First-principles data

Q: What does rev-vdW-DF2 give for gallium incorporated on the tin sublattice (Ga_Sn) (site 1 of 2) in HfSn2PtSe8 (space group No. 156) (1 out of 6)?
A: The substitution energy is 0.3 eV.

Q: What does HSE06 hybrid DFT give for BaSrCrO4 (space group No. 11)?
A: The largest spin moment on one atom is 1.596 μB.

Q: What does PET-OMat-S (machine-learned potential) give for Pd8Sn3 (space group No. 12)?
A: The volume is 17 Å³/atom.

Task: estimate the r2SCAN meta-GGA result for a neutral gallium monovacancy (V_Ga) in BaAuGa (space group No. 198) (24 atoms per supercell).
Answer: density of states within about 0.4 eV of the Fermi level 0.524 states/eV per atom

Q: What does r2SCAN+D4 give for a neutral Te-on-I antisite in Ga2Te2BrI (space group Cm) (36-atom cell, from the pure elements)?
A: The formation energy is 1.7 eV.

Task: estimate the PBEsol+DMFT result for gold incorporated on the lithium sublattice (Au_Li) in lithium niobite (LiNbO2) (1 out of 8).
Answer: largest lasting moment of a d shell in the paramagnet 0.000 μB and largest instantaneous moment of a d shell 1.512 μB

Q: What does HSE06 hybrid DFT give for Co6PdNi(11-20) surface (space group No. 156) (3.8 Å slab)?
A: The calculated band gap is 0.0 eV.

Q: What does PBEsol+U+SOC give for Gd2AgZn (space group No. 123)?
A: The net magnetic moment is 3.7 μB/atom.

Q: What does HSE06 hybrid DFT give for Ba3CoTa2O9 (space group P-3m1)?
A: The calculated widest gap near the Fermi level is 3.406 eV, the calculated gap between filled and empty levels is 3.406 eV and the largest spin moment on one atom is 2.730 μB.

Q: What does optB88-vdW give for a neutral boron monovacancy (V_B) in MgB2F8 (space group No. 12) (33-site supercell, all Δμ = 0 relative to the elemental phases) (remark: doubtful: it includes the strain energy of another functional's geometry)?
A: The formation energy is 13.1 eV.

Task: estimate the GGA-PBEsol result for calcium incorporated on the molybdenum sublattice (Ca_Mo) in gamma-MoC (space group No. 187) (1 out of 18).
Answer: density of states within about 0.4 eV of the Fermi level 0.377 states/eV per atom

Q: What does MACE-MPA-0 (machine-learned potential) give for antimony incorporated on the magnesium sublattice (Sb_Mg) in MgMoN2 (space group No. 194) (1 out of 8)?
A: The substitution energy is 5.2 eV.

Q: What does r2SCAN+rVV10 give for germanium incorporated on the arsenic sublattice (Ge_As) (site 1 of 2) in Rb2As2SSe3 (space group No. 1) (1 out of 8)?
A: The net spin moment of the cell is 1 μB and the largest spin moment on one atom is 0.181 μB.

Task: estimate the r2SCAN+D3(BJ)-ATM result for Zr substituting for Ta (6-fold site) in Ta3C2 (space group R-3m) (1 in 21).
Answer: substitution energy -0.6 eV

Task: estimate the HSE06 hybrid DFT result for the (110) surface of Hf5CuZn4 (space group P4/mmm) (9.2 Å film).
Answer: work function 4.3 eV

Task: estimate the PET-OMat-S+D3(BJ) (machine-learned potential) result for indium incorporated on the antimony sublattice (In_Sb) (5-fold site) in stibnite (Sb2S3) (1 out of 16).
Answer: substitution energy -0.2 eV